Calculated properties

According to r²SCAN+rVV10, SiMe3F adsorbed on α-cristobalite SiO2(101) with 2.4 OSiMe3 and 2.4 OH per nm² (coverage 0.61 per nm², intact) (remark: distant slab atoms move, so it may depend on the cell's size; one of several forms of this termination) has a closest H···F hydrogen-bonding contact, surface O-H as donor of 2.03 angstrom and a largest Δd(Si-F) on adsorption of 0.016 angstrom. According to r²SCAN+rVV10, OH adsorbed on hydroxylated α-Al2O3(0001), with 15.3 bridging OH per nm² (coverage 0.73 per nm², intact) (remark: at best metastable, as a reacted form is lower in r2SCAN+rVV10) has a closest H···O hydrogen-bonding contact from adsorbate O-H to the acceptor O of 1.65 angstrom and a largest Δd(O-H) on adsorption of 0.035 angstrom. According to r²SCAN+rVV10, O3(ads) on β-Si3N4(0001), surface termination 6.0 NH2/nm² + 6.0 NH/nm² (coverage 0.67 per nm², intact) (remark: the gap nearly closes, so it's sensitive to the cell and method; at best metastable, as a reacted form is lower in r2SCAN+rVV10) has a closest H···O hydrogen-bonding contact, surface N-H as donor of 2.08 angstrom and a maximum change in O–O bond length upon adsorption of 0.047 angstrom. According to r²SCAN+rVV10, SiCl4 adsorbed on Si(111) with monolayer OH termination of the top Si atoms (coverage 0.87 per nm², intact) (remark: an idealized termination) has a closest H···Cl hydrogen-bonding contact, surface O-H as donor of 2.54 angstrom and a largest Δd(Si-Cl) on adsorption of 0.005 angstrom.